Calculated properties

amorphous InGaZnO4 with a low mass density of 4.75 g cm⁻³, O atom (bonded to 2 In and 1 Zn; 2.85 Å from the defect) at an O vacancy (charge 0; the missing O was bonded to 1 In and 2 Zn; nearest metals In at 2.0 Å, Zn at 2.2 Å, Zn at 2.6 Å, Ga at 3.1 Å and Ga at 3.3 Å) by LAK on r2SCAN geometries (remark: such values missed their lab check; a learned potential made the glass; includes a lasting rearrangement of the glass) -> electric quadrupole coupling constant C_Q of the O-17 nucleus 4.41 MHz